Calculated properties

According to HSE, interstitial H near the interface of GeO2 on Ge(001) (0.1 Å into the Ge from interface 2, bonded to 1 O at charge +1, bonded to 1 O at charge -1) (remark: one site in one model; the H stays a proton, with its electrons on the stack's own atoms; this method missed its lab check) has a transition level above valence band of Ge (+1/-1) of 0.54 eV, a transition level below conduction band of Ge (+1/-1) of 0.13 eV, a transition level above valence band of amorphous GeO2 (+1/-1) of 3.70 eV and a transition level below conduction band of amorphous GeO2 (+1/-1) of 1.48 eV. According to TASK, a Ge monovacancy near the interface between SiO2 and Ge(001) (2.0 Å on the Ge side of interface 1, site bonded to 4 Ge atoms) (remark: one site in one model; one charge is only metastable; not converged with the cell's size; the same calculation in HSE06 missed its lab check) has a transition level above valence band of Ge (0/-1) of -0.10 eV, a transition level above valence band of Ge (-2/-3) of 1.02 eV and a transition level above valence band of Ge (-3/-4) of 1.20 eV. According to r²SCAN, interstitial H near the interface of HfO2 on Ge(001) (3.8 Å into the amorphous HfO2 from interface 1, the upper (001) face of Ge against HfO2, bonded to 1 O at charge +1, bonded to 3 Hf at charge -1) (remark: one site in one model; one charge is only metastable; includes a wider rearrangement of the stack; its rebonding leaves an atom further out short of a bond; the same calculation in HSE06 missed its lab check) has a transition level above valence band of Ge (0/-1) of -0.04 eV.